Computed values

compound  symmetry  case  theory  remark  result
Fe4NiAl5  P4/mmm  Au substituting for Ni, 1 in 4  GGA-PBEsol  doubtful  net spin moment of the cell 8.783 μB
YCoSn (100)  No. 62  3.6 Å thick film  GGA-PBEsol  -  work function 3.49 eV
La2Bi2O4I3Br  I4mm  -  HSE06+D3  -  theoretical band gap 2.70 eV
YAgAl  P-6m2  neutral Y vacancy (site 1 of 2), 36-atom cell, from the pure elements  GGA-PBEsol  doubtful: a label or description may not fit the structure that was computed  defect formation energy 3.01 eV
Zr2S3 (010)  No. 12  21.4 Å thick film  BEEF-vdW  doubtful: it includes the strain energy of another functional's geometry  surface energy 0.68 J/m²
PdNiAu6 (100)  No. 139  4.0 Å thick film  GGA-PBEsol  -  work function 5.46 eV
Sc3Rh2Ag  No. 123  neutral Vac(Rh) defect, simulation box of 24 atoms  BLYP  -  density of states within about 0.4 eV of the Fermi level 0.773 states/eV per atom
ordered Mg0.125Cd0.125Hg0.5Zn0.25Te  No. 8  -  GGA-PBEsol  -  energy of formation -0.30 eV per atom
PrCo2B2 (101)  No. 139  6.6 Å thick film  PET-OMat-S (machine-learned potential)  -  surface energy 2.05 J/m²
ordered Mg0.25Cd0.25Zn0.5Se (010)  No. 8  6.2 Å thick film  HISS  -  theoretical band gap 3.27 eV
Sc4GeN3  P63/mmc  Pb substituting for Ge, 1 in 6  v2-sregTM  -  density of states within about 0.4 eV of the Fermi level 0.196 states/eV per atom
V2TiMoO8 (001)  No. 71  9.8 Å thick film  HSE  doubtful: it includes the strain energy of another functional's geometry  surface energy 0.37 J/m²
Sc2Pt4AlGe  Amm2  -  MACE-MPA-0 (machine-learned potential)  -  volume 16.8 Å³ per atom
Ca2ScAg3  P4/mmm  Pd substituting for Ag (13-fold site), 16.7% Pd  HSE12s  doubtful: the k-mesh, or the interpolation on it, may be too coarse  density of states within about 0.4 eV of the Fermi level 0.576 states/eV per atom
FrInO2  I-42d  (110) surface, 11.2 Å film  r²SCAN  -  surface energy 0.76 J/m²
CaMgCu  No. 14  -  GGA-PBEsol  -  lowest optical phonon at the zone centre (negative if imaginary) 80.90 cm⁻¹